Task: estimate the r2SCAN meta-GGA result for α-Mg2V2O7 (space group #14) (uniaxial [010] strain of -1%) (remark: without LO-TO splitting).
Answer: maximum zone-center phonon frequency (no LO-TO splitting) 1003 cm^-1

Q: What does PET-MAD-S 1.6 (machine-learned potential) give for AlBNSb (space group #156) (remark: without LO-TO splitting)?
A: The maximum zone-center phonon frequency (no LO-TO splitting) is 1152 cm^-1.